When polar orthorhombic (Pca21) Hf0.5Zr0.5O2 with Al on 3.12% of the cation sites, Gd on 3.12% of the cation sites and compensating vacancies on 1.56% of the O sites (stress-free, one quasi-random Hf15Zr15AlGdO63 cell) is calculated with DFT (r2SCAN) (remark: not checked against measurements), the Hill average of the bulk modulus, KH is 199 GPa and the G_VRH is 99 GPa.
When a Ga atom (in C2H5Ga; bonded to C, and to 3 Pd of the surface) of reacted GaEt3 (split into C2H5Ga (on Pd) and 2 × C2H5 (on Pd)) on adsorbate-free Pd(111) (coverage 0.95 per nm²) is calculated with RPBE ΔSCF on r2SCAN+rVV10 geometries (remark: its lab check passed, but had no case like this; its calibration, in a metal, may not carry over; other products may be lower), the EB(Ga 2p3/2) (EF = 0, calibrated to one experimental line) is 1116.22 eV.